Crystal	Symmetry	Functional	Remark	Formation enthalpy [eV/atom]
ordered SnS₀.₅Te₀.₂₅Se₀.₂₅	#6	DFT-LDA	-	-0.42
BaHfS₃ (barium hafnium sulfide)	#65	DFT-LDA	doubtful: it includes the strain energy of another functional's geometry	-1.95